Simulation summary

According to PBEsol+SOC, TaWV2S8 in P3m1 has a near-Fermi-level density of states (DOS, window half-width ≈ 0.4 eV) of 0.433 states/eV per atom, a highest spin magnetic moment among all atomic sites of 0.767 μB and a largest orbital moment magnitude on any atom of 0.003 μB.